Computed values

Calculations on Y4Sb3Se in Pmm2, No. 25 with BEEF-vdW yield a volume per atom of 30 Å3/atom.